Computed values

orthorhombic Pd2Ni2Pt4Mg (Imm2, No. 44) by GGA-PBEsol => density of states within about 0.2 eV of the Fermi energy 1.229 states/eV per atom, spin polarization P close to the Fermi level -19.03 %, highest spin magnetic moment among all atomic sites 0.424 μ_B
monoclinic GaCuTeS (Cc, No. 9), ε_biax = +1% in the (001) plane by HSE => theoretical smallest direct gap 1.658 eV, total energy per atom referenced to zero strain 1.020 meV/atom, mean biaxial stress (tension positive) 0.727 GPa
monoclinic NiGe2F6 (C2/m, No. 12) by MS1 => total magnetic moment per atom 0.22 μB/atom
orthorhombic InBSbAs (Pmm2, No. 25) by PET-OMat-S (machine-learned potential) => bulk modulus 63 GPa
C30H15IN9 (P1) by rVV10 => longest I–neighbour distance in the first coordination sphere 2.112 Å
orthorhombic Sn2Mg2PAs3 (Amm2, No. 38) by MACE-MPA-0 (machine-learned potential) => formation energy -0.26 eV/atom
tetragonal Ta8SeS3 (I4mm, No. 107), at 12 GPa by LDA => density of states within about 0.4 eV of the Fermi energy 0.488 states/eV per atom
orthorhombic uranium diarsenide (Pnma, No. 62) by GGA-PBEsol => unit-cell parameter a 7.011 Å, b lattice parameter 3.821 Å, lattice parameter c 9.247 Å, ρ 10.40 g/cm^3, ⟨dNN⟩ 2.764 Å, d_min(As–first shell) 2.580 Å
tetragonal Al2AgSe4 (P-42m, No. 111) by MACE-MPA-0 (machine-learned potential) => lowest zone-center optical phonon frequency (negative if imaginary) 25.03 cm⁻¹
hexagonal AlPdMg2 (P63/mmc, No. 194) by HSE => bulk modulus 79 GPa
TiWMn4 (P-3m1) by MACE-MPA-0 (machine-learned potential) => atomic volume 12.5 Å^3/atom
Cr2Rh3 (I4/mmm), +2.25% shear strain between [110] and [001] by PBEsol+DMFT => largest persistent d-electron local moment in the paramagnet 0.664 μ_B, maximum instantaneous local moment of a d shell 2.215 μ_B, quasiparticle mass renormalisation 1.496